Calculated properties

formula  space group  theory  shear modulus (Hill average) [GPa]  Young's modulus (Hill average) [GPa]  Poisson's ratio (Hill average)  longitudinal speed of sound in a polycrystal [km/s]  transverse speed of sound in a polycrystal [km/s]  elastic Debye temperature [K]
Hf<sub>3</sub>N<sub>2</sub>Zr  Amm2, no. 38  PET-OMat-S (machine-learned potential)  96.73  246.8  0.276  5.200  2.894  383.3